First-principles data

CCSD(T)//ωB97X-D3(BJ) predicts that gaseous IrI2 (name: iridium diiodide) (remark: not checked against measurements; probably a little low, as the bonds to iodine come out too short) has a vertical EA of 3.16 eV and a first VDE of the corresponding monoanion of 3.30 eV. r2SCAN-D4//ωB97X-D3(BJ) gives gaseous SiCl2 (name: silicon dichloride) (remark: not checked against measurements) a vertical EA of 1.07 eV and a first VDE of the corresponding monoanion of 1.54 eV. B2GP-PLYP-D3(BJ)//ωB97X-D3(BJ) gives gaseous MoCl4I (name: tetrachloroiodomolybdenum) (remark: not checked against measurements; probably a little low, as the bonds to iodine come out too short) a vertical EA of 3.52 eV. ωB97M-V//ωB97X-D3(BJ) gives gaseous AgI (name: silver monoiodide) (remark: not checked against measurements; probably a little low, as the bonds to iodine come out too short) a vertical EA of 1.33 eV and a first VDE of the corresponding monoanion of 1.51 eV. ωB97M-V//ωB97X-D3(BJ) predicts that gaseous SiHI (name: iodosilylene) (remark: not checked against measurements) has a vertical EA of 1.20 eV, an EA_ad of 1.40 eV and a first VDE of the corresponding monoanion of 1.48 eV. r2SCAN-D4//ωB97X-D3(BJ) gives gaseous Si2Br6 (name: hexabromodisilane) (remark: not checked against measurements) a vertical EA of 0.34 eV, an EA_ad of 1.70 eV and a first VDE of the corresponding monoanion of 2.89 eV. ωB97M-V//ωB97X-D3(BJ) gives gaseous GeClI2 (name: chlorodiiodogermyl radical) (remark: not checked against measurements; probably a little low, as the bonds to iodine come out too short) a vertical EA of 2.98 eV and a first VDE of the corresponding monoanion of 4.15 eV. ωB97M-V//ωB97X-D3(BJ) gives gaseous BHI (name: hydridoiodoboron) (remark: not checked against measurements; spin-contaminated) a vertical EA of 0.54 eV. ωB97M-V//ωB97X-D3(BJ) predicts that gaseous BBr3 (name: boron tribromide) (remark: not checked against measurements) has a vertical EA of 0.26 eV, an EA_ad of 0.79 eV and a first VDE of the corresponding monoanion of 1.84 eV. r2SCAN-D4//ωB97X-D3(BJ) gives gaseous ReI (name: rhenium monoiodide) (remark: not checked against measurements; a ground state's spin is unsure; probably a little low, as the bonds to iodine come out too short) a vertical EA of 1.60 eV. B2GP-PLYP-D3(BJ)//ωB97X-D3(BJ) predicts that gaseous FeI3 (name: iron triiodide) (remark: not checked against measurements; probably a little low, as the bonds to iodine come out too short) has a vertical EA of 3.93 eV and a first VDE of the corresponding monoanion of 4.32 eV. r2SCAN-D4//ωB97X-D3(BJ) gives gaseous NiBr (name: nickel monobromide) (remark: not checked against measurements; the double hybrid and the other functionals disagree) a vertical EA of 1.61 eV. r2SCAN-D4//ωB97X-D3(BJ) gives gaseous NiI2 (name: nickel diiodide) (remark: not checked against measurements; not a one-electron transition, so may not be a spectrum's first strong band; probably a little low, as the bonds to iodine come out too short) a vertical EA of 2.84 eV and a first VDE of the corresponding monoanion of 2.92 eV. B2GP-PLYP-D3(BJ)//ωB97X-D3(BJ) gives gaseous LuBr (name: lutetium monobromide) (remark: not checked against measurements; includes a large, rough spin-orbit shift) a vertical EA of 0.24 eV. PBE0-D3(BJ)//ωB97X-D3(BJ) gives gaseous SiFI3 (name: fluorotriiodosilane) (remark: not checked against measurements) a vertical EA of 0.61 eV, an EA_ad of 1.70 eV and a first VDE of the corresponding monoanion of 2.72 eV. B2GP-PLYP-D3(BJ)//ωB97X-D3(BJ) predicts that gaseous Ir(CO)(N2) (name: carbonyl(dinitrogen)iridium) (remark: not checked against measurements; includes a large, rough spin-orbit shift) has a vertical EA of 1.45 eV, an EA_ad of 1.89 eV and a first VDE of the corresponding monoanion of 2.29 eV. B2GP-PLYP-D3(BJ)//ωB97X-D3(BJ) predicts that gaseous VI4 (name: vanadium tetraiodide) (remark: not checked against measurements; probably a little low, as the bonds to iodine come out too short) has a vertical EA of 2.98 eV. B2GP-PLYP-D3(BJ)//ωB97X-D3(BJ) predicts that gaseous OsMe (name: methylosmium) (remark: not checked against measurements; spin-contaminated) has a vertical EA of 0.95 eV. r2SCAN-D4//ωB97X-D3(BJ) predicts that gaseous BiI (name: bismuth monoiodide) (remark: not checked against measurements; probably a little low, as the bonds to iodine come out too short) has a vertical EA of 1.47 eV. B2GP-PLYP-D3(BJ)//ωB97X-D3(BJ) predicts that gaseous Ir(NMe2) (name: (dimethylamido)iridium) (remark: not checked against measurements; spin-contaminated) has a vertical EA of 0.62 eV, an EA_ad of 0.75 eV and a first VDE of the corresponding monoanion of 0.97 eV. ωB97M-V//ωB97X-D3(BJ) predicts that gaseous Mo(EtCp)(CO)(NO) (name: carbonyl(ethylcyclopentadienyl)(nitrosyl)molybdenum) (remark: not checked against measurements) has a vertical EA of 1.11 eV, an EA_ad of 1.45 eV and a first VDE of the corresponding monoanion of 2.03 eV. B2GP-PLYP-D3(BJ)//ωB97X-D3(BJ) predicts that gaseous PtI3 (name: platinum triiodide) (remark: not checked against measurements; probably a little low, as the bonds to iodine come out too short) has a vertical EA of 3.47 eV. ωB97M-V//ωB97X-D3(BJ) gives gaseous CFBr (name: bromofluoromethylene) (remark: not checked against measurements) a vertical EA of 0.77 eV, an EA_ad of 1.26 eV and a first VDE of the corresponding monoanion of 1.87 eV. PBE0-D3(BJ)//ωB97X-D3(BJ) predicts that gaseous NiBr2 (name: nickel dibromide) (remark: not checked against measurements; not a one-electron transition, so may not be a spectrum's first strong band) has a vertical EA of 2.90 eV and a first VDE of the corresponding monoanion of 3.06 eV.